formula; system; method; result
CH3CH2C adsorbed on Al-terminated RuAl(100); -; rev-vdW-DF2; "d_min(C–Al), adsorbate C to surface Al 1.96 Å; d_min(C–Ru), adsorbate C to surface Ru 2.45 Å; longest C–C bond in the adsorbed species 1.53 Å; longest carbon-hydrogen bond length in the adsorbate 1.13 Å"
CHCHC adsorbed on Al-terminated theta-CuAl2(001); -; rev-vdW-DF2; "d_min(C–Al), adsorbate C to surface Al 1.99 Å; longest C–C bond in the adsorbed species 1.47 Å; internal C-H bond length of the adsorbate 1.10 Å"
CH3CH(CH2)CH3/Al3Sc(111) adsorption system (Al/Sc-terminated, 13.8 Al/nm² preadsorbed); surface cell area 1.16 nm²; rev-vdW-DF2; "d_min(C–Al), adsorbate C to surface Al 2.04 Å; longest C–C bond in the adsorbed species 1.54 Å"
CH2C adsorbate on γ-phase TiAl(110) with Al termination; -; rev-vdW-DF2; "d_min(C–Al), adsorbate C to surface Al 2.08 Å; d_min(C–Ti), adsorbate C to surface Ti 2.11 Å; C–C bond length in the adsorbate 1.47 Å; internal C-H bond length of the adsorbate 1.10 Å"
CHNH2 adsorbed on Al-terminated Al3Ti(110); -; rev-vdW-DF2; "d_min(C–Al), adsorbate C to surface Al 1.98 Å; d_min(C–Ti), adsorbate C to surface Ti 2.31 Å; d_min(N–Al), adsorbate N to surface Al 1.95 Å; internal C-H bond length of the adsorbate 1.10 Å; internal C-N bond length of the adsorbate 1.51 Å; internal N-H bond length of the adsorbate 1.03 Å"